Simulation summary

[MACE-MPA-0 (machine-learned potential)] triclinic SnPbSe4O12 (P-1): atomic volume = 16.9 Å³ per atom
[PET-OMat-S (machine-learned potential)] tetragonal MgYScPt2 (I-4m2), +0.5% biaxial strain in the (001) plane: atomic volume = 21.1 Å³ per atom
[PET-OMAD-S (machine-learned potential)] tetragonal LiCu2VSe4 (P-42m): atomic volume = 23.0 Å³ per atom
[SCAN+rVV10] tetragonal AuInI4 (I-4): atomic volume = 38.8 Å³ per atom
[WC] orthorhombic KTlInTaSe4 (I222): atomic volume = 29.7 Å³ per atom
[PET-OMAD-S+D3(BJ) (machine-learned potential)] trigonal TiSi2C3 (P3m1), +1% biaxial strain in the (10-10) plane: atomic volume = 11.1 Å³ per atom
[r2SCAN+SOC] NaCaLaBr6 (P3): atomic volume = 28.3 Å³ per atom
[DFT-r2SCAN] rhombohedral NaAgF6 (R-3), +2% uniaxial strain along [1-100] (remark: doubtful: two programs disagree under PBEsol): atomic volume = 14.0 Å³ per atom
[PET-OMAD-S (machine-learned potential)] trigonal CaSr2Sb2 (P-3m1): atomic volume = 35.4 Å³ per atom
[HISS] PbCdSnS3 (P3m1), +1.5% biaxial strain in the (0001) plane: atomic volume = 23.9 Å³ per atom
[DFT-r2SCAN] orthorhombic Ag2HgSiTe4 (Pmn21): atomic volume = 31.6 Å³ per atom
[vdW-DF3-opt2] Hf2SnGeO8 (Cmmm): atomic volume = 11.8 Å³ per atom